DFT results

* AuRa₂O₃, (001)-cut slab, ≈13-Å-thick layer with the outermost Ra substituted by Ba, indices in the ordered crystal's lattice basis: r²SCAN vacuum work function 1.57 eV
* Mg₂Sr₃Ba₃ (010) (No. 71), thickness t = 8.9 Å: r2SCAN+SOC vacuum work function 2.49 eV
* Nb3Ru (Immm), (100) surface, 9.6 Å film: optB88-vdW vacuum work function 4.25 eV
* Rh3NiB2 (C2/m), (100) surface, 5.5 Å film: r2SCAN+rVV10 vacuum work function 4.75 eV
* Ru₃V, (111)-cut slab, ~9 Å thick: LDA vacuum work function 5.05 eV
* La₂AsTe (110) (No. 123), thickness t = 9.4 Å: PBEsol (remark: doubtful) vacuum work function 3.07 eV
* In₆Y, (100)-cut slab, about 10 Å thick, with tin in place of the outermost indium: HSE06 vacuum work function 4.28 eV
* InRuSc (110) (No. 107), thickness t = 11.8 Å: PBEsol vacuum work function 4.21 eV
* Zn₄ScLa₅, (110)-cut slab, about 8 Å thick, with cadmium in place of the outermost zinc: optPBE-vdW vacuum work function 3.57 eV
* AlCuLaSi₂ (100) (No. 119), thickness t = 8.1 Å: r²SCAN vacuum work function 3.75 eV
* MoNbS₃Se (No. 6), ultrathin sheet, 1-layer: HSE06+D3(BJ) (remark: doubtful) vacuum work function 6.04 eV
* Al₂Sc (101̄0) (No. 194), thickness t = 4.6 Å: optB88-vdW vacuum work function 3.72 eV
* ScYAs (101) (No. 129), thickness t = 10.8 Å: r²SCAN vacuum work function 2.84 eV
* NiPd₃Se₈ (No. 12), ultrathin sheet, 2 ML: HSE06+D3(BJ) vacuum work function 5.06 eV
* Mo5S7SeTe2, I substituting for Te (site 2 of 2) in a sheet, 25% I: rMS-RPBEl (remark: doubtful) vacuum work function 4.13 eV
* Nb₃Zr₂Hf₂N₇ (100) (No. 12), thickness t = 9.9 Å: optB88-vdW vacuum work function 3.12 eV
* Pt₈Ru (110) (No. 139), thickness t = 11.7 Å: GAM vacuum work function 5.37 eV
* Ni6ZnGa8 (R-3), (0001) surface, 9.7 Å film: N12 vacuum work function 4.08 eV
* CuLaCa₂ (110) (No. 99), thickness t = 5.1 Å: HSE06 vacuum work function 2.77 eV
* D019 Fe3Ge (P63/mmc), (10-10) surface, 4.4 Å film: r²SCAN vacuum work function 4.72 eV
* CuAu₂ (001) (No. 139), thickness t = 5.5 Å: PBEsol vacuum work function 5.10 eV
* HfSbTe (100) (No. 71), thickness t = 9.6 Å: AM05 vacuum work function 4.14 eV
* PrCo2Si2 (I4/mmm), (100) surface, 5.8 Å film: PBEsol vacuum work function 3.94 eV
* TaW2Mo (P4mm), (110) surface, 6.7 Å film: WC vacuum work function 5.03 eV